2H-WSe$_2$ (P63/mmc) with a substitutional F_Se density of 3.2×10²⁰ cm⁻³ (1% of the Se sublattice), bulk van der Waals crystal, ordered neutral dopants, lattice fixed at undoped-host r2SCAN+rVV10 values, m (Cs) site, without spin-orbit coupling
functional: LAK on r²SCAN+rVV10 geometries
remark: not checked against measurements; another form is close in energy, and other methods may prefer it; one dopant per cell can't show mixed charge states
ratio of free-carrier concentration in the host bands to dopant concentration: 0.00

ZnO:Mn (P6₃mc) with [Mn] = 5.9×10²⁰ cm⁻³ (1.39% of Zn sites), periodic dopants in charge state q = 0, undoped lattice parameters from r2SCAN, w/o SOC
functional: LAK on r²SCAN geometries
remark: not checked against measurements; one dopant per cell can't show mixed charge states
ratio of free-carrier concentration in the host bands to dopant concentration: 0.00